DFT (r2SCAN) predicts that Cu2ZnSiO4 (space group I-4, no. 82) (remark: without LO-TO splitting) has a highest phonon wavenumber at q = 0 (without LO–TO splitting) of 871 1/cm.